Simulation summary

formula; system; theory; Ru-F distance (breaking bond) [Å]; Ru-F Mayer bond order (breaking bond); H-O distance (breaking bond) [Å]; H-O Mayer bond order (breaking bond); Ru-O distance (forming bond) [Å]; Ru-O Mayer bond order (forming bond)
the transition state of the gas-phase protolysis RuOF4 + CH3OH → RuO(CH3O)F3 + HF; singlet path; ωB97X-D3(BJ); 2.13; 0.47; 1.18; 0.50; 2.01; 0.67